First-principles data

Rh5Cu (P4/mmm), at 16 GPa by HSE → lowest zone-center optical phonon frequency (negative if imaginary) 101.5 cm⁻¹
Sr2RuGa (R3m), +0.75% biaxial strain in the (0001) plane by GGA-PBEsol → average DOS within approximately ±0.2 eV of the Fermi level 0.838 states/eV per atom, average Fermi velocity 3.456 10⁵ m/s, strain energy 1.304 meV/atom, average of the two in-plane principal stresses (tension taken as positive) 0.814 GPa
WSe3 (Pm-3m), +2.4% biaxial strain in the (001) plane by GFN1-xTB (tight binding) → strain energy 20.21 meV/atom, average of the two in-plane principal stresses (tension taken as positive) 4.277 GPa
BaLaO₂Cl (P4mm) by r2SCAN+rVV10 → calculated E_g^dir 3.786 eV